formula  space group  case  method  remark  result
gas-phase reaction TeH(NiPr2) → TeH + NiPr2  -  -  ωB97M-V//PBE0-D3(BJ)  not checked against measurements; spin-orbit coupling is treated only roughly  enthalpy of bond dissociation at 298 K 155.7 kJ mol⁻¹; ΔGr at 298 K and 1 bar 107 kJ mol⁻¹; ΔGr at 500 K and 1 bar 73 kJ mol⁻¹; ΔGr at 700 K and 1 bar 40 kJ mol⁻¹
β-Ga2O3  C2/m  As on O's site, on the O site with 3 Ga neighbours at a mean 1.91 Å, net spin 0 μB at charge +1 and 1 μB at charge 0, in a metastable form at charge +1  HISS  a lower electronic state was found; one charge is never the lowest (negative U); one vibration describes it poorly; from an extrapolated curve; such values missed their lab check  electron–phonon coupling strength (Huang–Rhys factor) in charge state 0, from the geometry of charge state +1 58